DFT results

Crystal	Space group	Case	Method	Remark	Result
TiN (titanium(III) nitride)	Fm3̄m, #225	interstitial H atom (Hᵢ), most stable site, H taken from H2 gas	RPBE on rescaled r2SCAN geometries	not checked against measurements	solution energy without ZPE correction 2.45 eV; solution energy E_sol with r²SCAN ZPE 2.56 eV
reaction Cu(P(CH3)3)(acac)* → Cu(acac)* + P(CH3)3* on Al-terminated θ-CuAl2(001)	-	acac: acetylacetonate	harmonic transition-state theory on rev-vdW-DF2	this method missed its lab check on barriers; a bond is so stretched that an adsorbate may be little more than its pieces; the barrier may be far too high, as the path may not begin at the reactant's lowest pose	log10 of the rate constant of the forward reaction in s⁻¹ at 200 °C 5.5; log10 of the rate constant of the forward reaction in s⁻¹ at 300 °C 6.7; log10 of the rate constant of the forward reaction in s⁻¹ at 400 °C 7.6
Ni(tmeda)(CH3)Cl adsorbed on Ni(111)	-	tmeda: tetramethylethylenediamine	rev-vdW-DF2	-	q_ads (Bader) -0.14 e; work function change upon adsorption at one adsorbate per 1.32 nm² -1.83 eV; wavenumber of the stiffest harmonic adsorbate mode 3057 cm⁻¹
heavily arsenic-doped 3C-SiC (F-43m) with 1.56% carbon-site substitution (7.6×10²⁰ cm⁻³)	-	periodic array of neutral dopants, at the undoped r2SCAN lattice, no spin-orbit coupling	DFT (r2SCAN)	not checked against measurements	cell volume times rms matrix element of the dopant potential between conduction states separated by 1.44 Å⁻¹ and lying 0.00 eV from the band edge 100 eV Å³